Computed values

Q: What does PBEsol give for InAl₃N₄ in Pm3̄m, cubic?
A: The atomic volume is 10 Å^3/atom.

Q: What does MACE-MPA-0+D3(BJ) (machine-learned potential) give for In₈Te₂Se₃S₃ in P3m1, trigonal?
A: The atomic volume is 30 Å^3/atom.